Formula, Space group, Case, Theory, Result
rhombohedral Co₂FeNiS₆, R3, +1.5% uniaxial strain along [0001], r2SCAN meta-GGA, density of states within about 0.2 eV of the Fermi level 0.303 states/eV per atom
tetragonal Rb₃MnCl₅, I4/mcm, on the lattice of Cs3MnCl5, HISS, calculated band gap 5.9 eV